At the r2SCAN+rVV10 level, NiVSe4 (space group Cm) shows a mean Bader charge (Ni) of 0.52 e, a mean Bader charge (V) of 1.41 e and a mean Bader charge (Se) of -0.48 e.

According to r2SCAN+rVV10, Cd3In2S6 (space group R3, rhombohedral) has a band centre from the valence band top (filled shells, S 3p) of -2.06 eV.

At the r2SCAN shifted to the HSE06 gap level, KOCN (potassium cyanate) (space group R3m, rhombohedral) shows a refractive index at 589 nm (across c) of 1.37 and a refractive index at 589 nm (along c) of 1.72.

At the r²SCAN level, La2Mn3Cu9P7 (space group P-6) shows a mean interband ε2 from 800 to 2500 nm of 15.

According to r2SCAN+U, Ba2V2F11 (space group P32, trigonal) has an other spins edge below the valence band top of 2.21 eV and an other spins edge above the conduction band bottom of 0.90 eV.

According to r²SCAN, GdBi2O4Cl (space group P4/mmm) has a hole mass (in the ab plane) of 0.81 m_e and a hole mass (along c) of 9.5 m_e.

At the r2SCAN+rVV10 level, Y3ZrSb5 (space group P63/mcm) shows a permittivity at 633 nm (ε1) of 4.5 and a permittivity at 633 nm (ε2) of 25.

At the r²SCAN level, CaLaAg2 (space group P4/mmm, tetragonal) shows a formation energy of -0.27 eV/atom.

At the r²SCAN level, Eu2H2BrCl (space group P4mm, tetragonal) shows an electrons per atom (filled shells, Eu 5d) of 1.1, a band centre from the valence band top (filled shells, Eu 5d) of -4.73 eV, an electrons per atom (filled shells, Eu 4f) of 7.0, a band centre from the valence band top (filled shells, Eu 4f) of -0.11 eV, an electrons per atom (filled shells, H 1s) of 1.2 and a band centre from the valence band top (filled shells, H 1s) of -4.04 eV.

At the r²SCAN level, InCrZrS3 (space group Cmcm, orthorhombic) shows a net magnetic moment of 0.00 μB/atom.

According to r²SCAN, Sc2C (discandium carbide) (space group P-3m1, trigonal) has a shear modulus of 34.5 GPa, a Young's modulus of 90.7 GPa, a Poisson ratio of 0.32, a density of 3.13 g/cm³, a hydrostatic bulk modulus of 80.3 GPa and a universal anisotropy index of 7.5.

At the r²SCAN level, LaIr4Ge6 (space group I-42m, tetragonal) shows a plasma frequency of 2.87 eV, a rms Fermi velocity of 5.52 ×10⁵ m/s, a resistivity times mean free path of 34.3 ×10⁻¹⁶ Ω m², a lowest plasma frequency of 0.58 eV, a highest plasma frequency of 3.48 eV and a resistivity times mean free path along best axis of 23.2 ×10⁻¹⁶ Ω m².

According to r²SCAN, La3Pd3Al (space group Cmcm, orthorhombic) has a wavelength (dip in reflectance) of 400 nm and a reflectance (dip in reflectance) of 39 %.

At the r2SCAN+rVV10 level, GaTeSe2 (space group P1, triclinic) shows a bulk over shear modulus of 1.64, a longitudinal sound speed of 2.85 km/s, a transverse sound speed of 1.65 km/s, a mean sound speed of 1.83 km/s, a Debye temperature of 176 K and a minimum lattice thermal conductivity of 0.36 W/(m K).

At the r²SCAN level, the 193Ir Mössbauer spectrum of LiIrTl2H6 (space group P-3m1) shows an isomer shift against Ir metal (Ir) of 0.52 mm/s.

According to r2SCAN+U, Bi2Fe2Ga2O9 (space group Pbam, orthorhombic) has a formation energy of -1.75 eV/atom.